Simulation summary

formula & system & functional & remark & result \\
\hline
N vacancy near the interface of a Si3N4 layer on the polar faces of GaN & 1.5 Å inside the a-Si3N4 layer, measured from interface 1 with the Ga-face (0001) of GaN & TASK & one site in one model; a metastable level in HSE06; the defect moves or rebonds away from this site; the same calculation in HSE06 missed its lab check & E_t − E_v (+1/0), GaN 2.08 eV; E_t − E_v (0/-1), GaN 1.32 eV \\
F-decorated V_O near the interface between SiO2 and the polar GaN surfaces & 1.2 Å inside the a-SiO2 layer, measured from interface 1 with the Ga-face (0001) of GaN & TASK & one site in one model; a metastable level in HSE06; includes a wider rearrangement of the stack; the same calculation in HSE06 missed its lab check & E_t − E_v (0/-1), GaN 2.30 eV \\